crystal; system; method; remark; result
the reaction BHI* → BH* + I* on Mo(110); -; rev-vdW-DF2; not checked against measurements; energy of reaction with all species adsorbed separately -1.03 eV
Ru (0001), bare; "reaction SiMe3Cl → C3H8ClSi* + H* (by C-H scission; SiMe3Cl = chlorotrimethylsilane), in-plane cell area 1.01 nm²"; r²SCAN+rVV10; not checked against measurements; ΔE_rxn (separated reactants → adsorbed products, surface annealed) -1.57 eV
W(110) with 3.5 O per nm² on its terrace; etch step *WO + *O → WO2(g) (the W is an adatom, and takes O from the terrace), 1.13 nm² cell; RPBE//r²SCAN+rVV10; not checked against measurements; "ΔE to the separated products 4.64 eV; ΔE to the adsorbed final state, prior to desorption 0.29 eV; reaction energy of the product desorption step 4.34 eV; ΔEr to the lowest-energy adsorbed product found -0.66 eV; energy to desorb the gaseous product from its lowest-energy adsorbed form found 5.30 eV"
H transfer from adsorbed CH3CH2CH3 to the Mo/Si-terminated tetragonal MoSi2(110) surface to give CH3CHCH3* and H*; -; RPBE//rev-vdW-DF2; not checked against measurements; energy of reaction with all species adsorbed separately 0.77 eV
Cu (111), bare; "reaction Hf(NMe2)4 → C8H23HfN4* + H* (by C-H scission; Hf(NMe2)4 = tetrakis(dimethylamido)hafnium) at a full inhibitor layer of HCOOH (bound by HCOOH → CHO2* + ½ H2; 6.7 per nm²), less one molecule per cell,, in-plane cell area 1.48 nm²"; rev-vdW-DF2//r²SCAN+rVV10; "not checked against measurements; the inhibitors move aside, over an unknown barrier"; ΔE_rxn (separated reactants → adsorbed products) -1.59 eV
decomposition of surface-bound CCHNHC to surface-bound CCHNC and hydrogen adatom on Ni(111); -; RPBE//rev-vdW-DF2; not checked against measurements; energy of reaction with all species adsorbed separately 0.08 eV
c-[CCCH2CH2CCH(O)CH2CH2]* + O* → c-[CCCH2CH2CH(O)CCHCH2]* + OH* on Ir(211); -; r²SCAN+rVV10//rev-vdW-DF2; not checked against measurements; energy of reaction with all species adsorbed separately -0.33 eV
the reaction N2H4* → NH2NH* + H* on Rh(211) precovered with 9.4 NH per nm²; 1.07 nm² cell; optB88-vdW//rev-vdW-DF2; not checked against measurements; energy of reaction with all species adsorbed separately -0.10 eV
surface reaction Ta(NH3)Br3* → TaBr3* + NH3* on the N termination of ε-phase TaN(10-11); -; optB88-vdW//rev-vdW-DF2; this method puts whole depositions too far uphill; energy of reaction with all species adsorbed separately -0.47 eV
the reaction Al(CH3CH(CH2)CH3)3Cl* → Al(CH3CH(CH2)CH3)3* + Cl* on Al/Ni-terminated NiAl(110); -; RPBE//rev-vdW-DF2; this method puts whole depositions too far uphill; energy of reaction with all species adsorbed separately 0.07 eV
amorphous SiO2 film surface with an areal OH density of 4.1/nm²; "reaction C3H9OSi* + H* → C3H10OSi at a full inhibitor layer of (dimethylamino)trimethylsilane (bound by SiMe3(NMe2) + H* → SiC3H9* + C2H7N; 2.8 per nm²), in-plane cell area 1.45 nm²"; ωB97M-V//r²SCAN+rVV10; "r2SCAN+rVV10 missed its lab check on layers' densities and losses; one patch of a glass that a learned potential made; the slab has a lower form"; "energy of reaction to the adsorbed products 1.45 eV; reaction energy ΔE, products fully separated 2.17 eV; byproduct desorption energy, E_des 0.72 eV"
reaction cyclo[CH2CHCHCHCHCH]* → C6H6* + H* on Si-terminated tetragonal WSi2(112); -; rev-vdW-DF2; not checked against measurements; energy of reaction with all species adsorbed separately -0.22 eV
bare TiN(100) slab; "reaction MoF6 → MoF6* (between the inhibitors) at a full inhibitor layer of butanal (bound by butanal → C4H7O* + ½ H2; 5.6 per nm²), in-plane cell area 1.78 nm²"; optB88-vdW//r²SCAN+rVV10; not checked against measurements; ΔE_rxn (separated reactants → adsorbed products) -2.90 eV
AlH3Br* → AlH2Br* + H* on the Al-terminated Al3Ta(110) surface; -; rev-vdW-DF2; this method puts whole depositions too far uphill; energy of reaction with all species adsorbed separately 0.14 eV
amorphous Si3N4 with 4.3 NH2 and 4.3 NH per nm²; "reaction [C2H3O2]* + HfCp(NMe2)3 → NMe2* + [C2H3O2]Hf(C5H5)(NMe2)2 (HfCp(NMe2)3 = (cyclopentadienyl)tris(dimethylamido)hafnium) at a full inhibitor layer of acetic acid (bound by AcOH + NH2* → C2H3O2* + NH3; 4.3 per nm²), less one molecule per cell,, 1.16 nm² cell"; optB88-vdW//r²SCAN+rVV10; "not checked against measurements; its edge-sharing tetrahedra may be unusually reactive; one patch of a glass that a learned potential made; the separated products may be too high; the slab has a lower form"; ΔEr for non-interacting reactants going to non-interacting products -0.85 eV
clean Al0.5Ga0.5As(110) surface; "reaction Ga(CH3)3(g) → Ga(CH3)2* + CH3* (dissociative adsorption; Ga(CH3)2 goes to the As atom and CH3 to the Ga atom) at two bonded surface atoms (bare Ga and bare As), in-plane supercell area 1.36 nm²"; rev-vdW-DF2//r²SCAN+rVV10; "not checked against measurements; one random arrangement of the alloy"; product energy referenced to the separated reactants -1.15 eV
H transfer from adsorbed CH3NH to the Si/Ti-terminated C54-TiSi2(131) surface (unit cell with a < b < c) to give CH3N* and H*; -; r²SCAN+rVV10//rev-vdW-DF2; not checked against measurements; energy of reaction with all species adsorbed separately -0.41 eV
amorphous Al2O3 film surface with an areal OH density of 7.2/nm²; "reaction O-H* + AlMe2(OiPr) → O-AlMe2* + iPrOH (AlMe2(OiPr) = isopropoxodimethylaluminium) at a full inhibitor layer of (dimethylamino)trimethylsilane (bound by SiMe3(NMe2) + H* → SiC3H9* + C2H7N; 2.7 per nm²), in-plane cell area 1.11 nm²"; HSE06-D3(BJ)//r²SCAN+rVV10; "not checked against measurements; one patch of a glass that a learned potential made; the slab has a lower form"; "ΔE_rxn (separated reactants → adsorbed products) -1.27 eV; ΔEr for non-interacting reactants going to non-interacting products -0.37 eV"
H-covered InP(001), 2×2 reconstructed; reaction H(g) + H* → H2(g) (abstraction by a radical) at a surface P atom, a single H on every dimer, surface cell of 1.39 nm²; rev-vdW-DF2//r²SCAN+rVV10; not checked against measurements; "energy change on going from the separated reactants to the separated products -1.50 eV; E(adsorbed products) − E(separated reactants), before desorption -1.57 eV; E_des (product) 0.08 eV"
the reaction CH3OH* → CH3* + OH* on Co(0001); -; RPBE//rev-vdW-DF2; not checked against measurements; energy of reaction with all species adsorbed separately -0.54 eV
unpassivated, adsorbate-free Si(001) surface, 2×1; reaction Si3H8(g) → SiH(SiH3)2* + H* (dissociative adsorption) at neighbouring atoms of two dimers in one row (bare Ge and bare Ge), in-plane supercell area 2.36 nm²; RPBE//r²SCAN+rVV10; "not checked against measurements; a state with two lone dangling bonds may have a lower, spin-polarized form"; product energy referenced to the separated reactants -0.59 eV
the reaction AlH3Cl* → AlH2Cl* + H* on Al/Co-terminated CoAl(110); -; optB88-vdW//rev-vdW-DF2; this method puts whole depositions too far uphill; energy of reaction with all species adsorbed separately -0.73 eV
amorphous MoO3 with an OH density of 4.1 nm⁻², as a model of native Mo oxide; "reaction Ru(tmm)(CO)3 → C7H5O3Ru* + H* (by C-H scission; Ru(tmm)(CO)3 = tricarbonyl(trimethylenemethane)ruthenium), in-plane cell area 1.46 nm²"; optB88-vdW//r²SCAN+rVV10; "not checked against measurements; one patch of a glass that a learned potential made"; ΔE_rxn (separated reactants → adsorbed products) -1.06 eV
Si27C18O45H54 supercell representing low-k OSG (SiCOH) with 2 terminal methyls per 3 Si; reaction Si-CH3 + NH3 → Si-NH2 + CH4 of one molecule with one Si-CH3 bond, lowest identified by screening such bonds; PBE0-D3(BJ) on r²SCAN+rVV10 geometries; "the same calculation in r2SCAN+rVV10 missed its lab check on reaction energies; the glass is a bond-switching model"; overall reaction energy from the separated molecule and glass to the reacted glass and gaseous by-product (negative if exothermic) -0.75 eV
SiF2N(CH3)2* dissociation to N(CH3)2* + SiF2* over the Ru/Si-terminated CsCl-type RuSi(110) slab; -; r²SCAN+rVV10//rev-vdW-DF2; not checked against measurements; energy of reaction with all species adsorbed separately 1.00 eV